Simulation summary

* ordered Hf₀.₅Zr₀.₅O₂ [Pc], substitutional W impurity at the Hf site (WHf), polar orthorhombic phase, Hf and Zr in alternate (001) planes, charge +1, spin 1/2, about C1 symmetry, nucleus: Hf with 7 O at 2.02 to 2.26 Å, 3.79 Å from the atom with the most spin: DD-PBE0 on HSE06 geometries (remark: hardly checked against measurements for such a metal; the isotropic part lacks core polarization) isotropic ¹⁷⁷Hf hyperfine coupling a 1.96 MHz, axial ¹⁷⁷Hf hyperfine coupling b (A∥ = a + 2b) 0.23 MHz
* baddeleyite-type hafnium oxide, W-vacancy pair (WHf–VO), charge +1, spin 1/2, on the O site with 4 Hf at a mean 2.20 Å, about C1 symmetry, nucleus: Hf with 7 O at 2.03 to 2.26 Å, 3.55 Å from the atom with the most spin: hybrid DFT (HSE06) (remark: hardly checked against measurements for such a metal; the isotropic part lacks core polarization) isotropic ¹⁷⁷Hf hyperfine coupling a 8.63 MHz, axial ¹⁷⁷Hf hyperfine coupling b (A∥ = a + 2b) 0.53 MHz